[TASK on r2SCAN+rVV10 geometries] a shorted capacitor of polar (Pca21) Hf0.5Zr0.5O2 (001) between Mo(110) electrodes, 8 cation planes thick, ordered alloy, bcc Mo strained to fit the film, abrupt single-domain model, polarization counted from cubic fluorite, with 1 O added for each outermost cation at its top interface, at the bottom electrode (remark: the same calculation in r2SCAN+rVV10 missed its lab check; includes any change in the interface's bonding): electron barrier change ΔΦn upon polarization switching (away from the electrode minus toward it) = 0.09 eV